| compound | space group | system | theory | remark | net magnetization [μB per atom] | experiment |
|---|---|---|---|---|---|---|
| BaLaFeO4 | I4mm | - | HSE | - | 0.71 | - |
| MgCu2VTe4 | I-42m | using the MgCu2SnTe4 cell parameters | optB88-vdW | - | 0.12 | - |
| MnPtBr6 | R-3 | - | HISS | - | 0.00 | - |
| VPtSi | P6_3/mmc | - | TM | - | 0.29 | - |
| normal spinel CuGa2O4 | - | - | HLE17 | - | 0.14 | - |
| TaCo2Al | Fm-3m | -0.75% biaxial strain in the (001) plane | TASK | - | 0.50 | unstrained TaCo2Al (L2_1, Fm-3m): saturation moment per atom = 0.375 μB |
| PdPtNi2 | P4/mmm | - | SCAN | - | 0.66 | - |
| VRuCuAu | Pmmm | - | r²SCAN | doubtful | 0.27 | - |